Calculated properties

A surface Cu atom (bonded to 9 Cu, and to Ga of the adsorbate; level with the adsorbate-free surface's top heavy atom; one of 3 alike) beside intact adsorbed GaMe on clean Cu(111) surface (coverage 1.14 × 10¹⁴ cm⁻²) was studied in r²SCAN ΔSCF on r²SCAN+rVV10 geometries (remark: its lab check passed, but had no case like this), where its core-level Cu 2p3/2 binding energy (from the Fermi level, calibrated to one measured line) equals 932.90 eV, its core-level Cu 2p3/2 binding-energy shift (relative to the substrate's own line) equals 0.10 eV, its initial-state part of the Cu 2p3/2 shift (relative to the substrate's own line) equals 0.13 eV and its final-state (screening) part of the Cu 2p3/2 shift (relative to the substrate's own line) equals -0.03 eV.